Formula  Case  Method  Remark  Result
SiO₂(101) (α-cristobalite, single SiOH: 4.9 nm⁻²)  B atom (in B2H5; bonded to 4 H and B) of the adsorbed product of the step O-H* + B2H6 → O-B2H5* + H2, 0.61 nm⁻² coverage  r²SCAN+rVV10  the product may have lower forms  shortest B–H bond 1.19 Å; maximum B–H bond length 1.28 Å; B–B bond length 1.77 Å; height above the topmost non-hydrogen atom of the adsorbate-free surface 2.3 Å
the gas-phase reaction CF2Cl2 → CFCl2 + F  -  a collision-limit estimate on r²SCAN-D4//PBE0-D3(BJ)  not checked against measurements  log10(k∞,max/s⁻¹) at 200 °C -32.9; log10(k∞,max/s⁻¹) at 300 °C -24.0; log10(k∞,max/s⁻¹) at 400 °C -17.8